First-principles data

## COOH adsorbed on Mo(110) precovered with 1.7 C6H6 per nm², 1.75 nm² cell
RPBE//rev-vdW-DF2 results
remark: the same calculation in rev-vdW-DF2 missed its lab check on clean surfaces; the clean surface's cell may differ in width
ΔE_ads relative to the clean surface (positive = weaker adsorption): 0.04 eV

## H adatom on acetylacetonate-covered Ru(10-15) (2.4 ligands nm⁻²), 1.69 nm² cell, acac: acetylacetonate
r2SCAN+rVV10//rev-vdW-DF2 results
remark: the same calculation in rev-vdW-DF2 missed its lab check on clean surfaces; the clean surface's cell may differ in width
ΔE_ads relative to the clean surface (positive = weaker adsorption): 0.13 eV